gaseous SnF2I⁻, singlet, anion of: difluoroiodotin
functional: ωB97X-D3(BJ)
q_Hirshfeld(Sn): 0.20 e
Hirshfeld charge on each F atom: -0.39 e
q_Hirshfeld(I): -0.42 e

gaseous SnH3F⁻, doublet, anion of: fluorotrihydridotin
functional: ωB97X-D3(BJ)
q_Hirshfeld(Sn): -0.03 e
lowest Hirshfeld (stockholder) charge at any one hydrogen centre: -0.20 e
most positive stockholder (Hirshfeld) charge of any H atom: -0.16 e
q_Hirshfeld(F): -0.46 e
Hirshfeld spin on Sn: 0.66
minimum Hirshfeld atomic spin population ρs(H): 0.02

gaseous Sn(tBu)(NMe2)3⁻, doublet, anion of: (tert-butyl)tris(dimethylamido)tin
functional: ωB97X-D3(BJ)
q_Hirshfeld(Sn): 0.42 e
t-butyl Hirshfeld charge: -0.28 e
Hirshfeld charge per dimethylamido ligand: -0.38 e
Hirshfeld spin on Sn: 0.42
Hirshfeld spin population on the tert-butyl ligand: 0.08
minimum Hirshfeld spin population on a single dimethylamido ligand: 0.01

gaseous SnCl2(thf)⁺, doublet, cation of: dichloro(tetrahydrofuran)tin
functional: ωB97X-D3(BJ)
q_Hirshfeld(Sn): 0.68 e
Hirshfeld charge on each Cl atom: -0.07 e
Hirshfeld charge on the tetrahydrofuran ligand: 0.45 e
Hirshfeld spin on Sn: 0.58
unpaired spin population on each chlorine from Hirshfeld analysis: 0.18
Hirshfeld spin population on the tetrahydrofuran ligand: 0.06

gaseous Sn(SH)4⁺, doublet, cation of: tetrakis(sulfanyl)tin
functional: ωB97X-D3(BJ)
q_Hirshfeld(Sn): 0.51 e
least positive Hirshfeld charge on one sulfanyl ligand: 0.06 e
most positive Hirshfeld charge on one sulfanyl ligand: 0.19 e
Hirshfeld spin on Sn: 0.01
lowest Hirshfeld spin population on one sulfanyl ligand: 0.00
highest Hirshfeld spin population on one sulfanyl ligand: 0.50

gaseous SnH2Br2, name: dibromodihydridotin
functional: ωB97X-D3(BJ)
q_Hirshfeld(Sn): 0.45 e
Hirshfeld charge on each H atom: -0.06 e
Hirshfeld charge on each Br atom: -0.17 e

gaseous Sn(NEtMe)2⁺, doublet, cation of: bis(ethylmethylamido)tin
functional: ωB97X-D3(BJ)
q_Hirshfeld(Sn): 0.54 e
least positive Hirshfeld charge on one ethylmethylamido ligand: 0.02 e
most positive Hirshfeld charge on one ethylmethylamido ligand: 0.44 e
Hirshfeld spin on Sn: 0.02
lowest Hirshfeld spin population on one ethylmethylamido ligand: 0.03
highest Hirshfeld spin population on one ethylmethylamido ligand: 0.95

gaseous Sn(iPr)(NMe2)2⁺, singlet, cation of: bis(dimethylamido)(isopropyl)tin
functional: ωB97X-D3(BJ)
q_Hirshfeld(Sn): 0.75 e
iPr group charge (Hirshfeld): 0.15 e
Hirshfeld charge per dimethylamido ligand: 0.05 e

gaseous SnI3, name: tin triiodide
functional: ωB97X-D3(BJ)
q_Hirshfeld(Sn): 0.29 e
Hirshfeld charge on each I atom: -0.10 e
Hirshfeld spin on Sn: 0.47
unpaired spin population on each iodine from Hirshfeld analysis: 0.17

gaseous SnF4(PH3), name: tetrafluoro(phosphine)tin
functional: ωB97X-D3(BJ)
q_Hirshfeld(Sn): 0.77 e
Hirshfeld charge on each F atom: -0.28 e
Hirshfeld partial charge on the phosphine ligand: 0.36 e

gaseous SnH2(NH2)2⁻, doublet, anion of: diamidodihydridotin
functional: ωB97X-D3(BJ)
remark: the ion is at best metastable
q_Hirshfeld(Sn): 0.05 e
min. Hirshfeld charge, single terminal H on central Sn: -0.20 e
maximum Hirshfeld charge among terminal H ligands on the Sn center: -0.17 e
min. Hirshfeld charge, single NH2 ligand: -0.35 e
max. Hirshfeld charge per NH2 ligand: -0.32 e
Hirshfeld spin on Sn: 0.55

gaseous SnH3Ph⁻, doublet, anion of: trihydrido(phenyl)tin
functional: ωB97X-D3(BJ)
remark: the ion is at best metastable
q_Hirshfeld(Sn): -0.03 e
min. Hirshfeld charge, single terminal H on central Sn: -0.18 e
maximum Hirshfeld charge among terminal H ligands on the Sn center: -0.16 e
Hirshfeld charge on the phenyl ligand: -0.44 e
Hirshfeld spin on Sn: 0.54
minimum spin population (Hirshfeld) of a terminal hydrogen atom bound to the central tin: 0.00